DFT results

Crystal  Case  Method  Remark  Dissolution energy relative to bulk Ru [eV]  Solution energy relative to a free Ru atom [eV]
ruthenium interstitial in amorphous Ge₂As₃Se₅  charge state +1, EF at midgap, averaged over the lowest-energy site of each cell  r2SCAN+rVV10 on r2SCAN geometries  not checked against measurements; a learned potential made the glass; the guest binds to a flaw of the glass in some cells; the glass settled further in some cells  0.38  -6.29